Computed values

When Cl migration by the vacancy mechanism in CaF2 (Fm-3m) (path: the lowest for long-range travel, on F's site, paired with a vacancy of F, charge +1) is calculated with r2SCAN (remark: not checked against measurements), the migration barrier is 0.50 eV, the migration volume (positive if pressure raises the barrier) is 3.9 Å³, the rate of change of the diffusion barrier with equibiaxial tensile strain in the (001) plane, lowest value over orientations is -52 meV/%, the rate of change of the diffusion barrier with equibiaxial tensile strain in the (001) plane, highest value over orientations is 1 meV/%, the minimum strain derivative of the migration barrier over orientations, uniaxial stress along [110] (tensile strain positive) is -61 meV/% and the largest (most positive) strain coefficient of the migration energy among orientations, under uniaxial tension along [110] is 33 meV/%.
We ran RPBE on the silicon vacancy on the Hf/Si-terminated (110) face of HfSi in the FeB structure (bulk-terminated surface) (remark: the same calculation in r2SCAN missed its lab check on pure metals' adatoms; a lower path may exist; uses lower magnetic states in which it wasn't relaxed; another, rearranged cut of this plane is lower; this ideal face wouldn't be stable in equilibrium) and found that its activation energy for migration along [001] is 2.29 eV, its diffusion activation energy Q = E$_{f}$ + E$_{m}$ along [001], stoichiometric crystal at 300 °C is 4.38 eV, its activation energy for migration across [001] is 2.45 eV and its activation energy Q for diffusion transverse to [001], formation plus migration, at exact stoichiometry and 300 °C is 4.53 eV.